tetragonal CuZn₂GaTe₄ [I-42m] by PBEsol → crystal density 5.88 g/cm^3
tetragonal CdPdCl₄ [P-42₁m] by r²SCAN+rVV10 → crystal density 4.09 g/cm^3, ΔE vs. competing phases 67 meV atom⁻¹, cohesive energy 2.84 eV/atom
monoclinic Ag₃BiI₆ [C2/m] by r²SCAN+rVV10 → crystal density 6.36 g/cm^3, ΔE vs. competing phases 11 meV atom⁻¹, cohesive energy 2.43 eV/atom
tetragonal CsCdSb [P4/nmm] by r²SCAN+rVV10 → crystal density 5.67 g/cm^3, ΔE vs. competing phases -83 meV atom⁻¹, cohesive energy 2.17 eV/atom, Fermi-level density of states 0.09 per eV per atom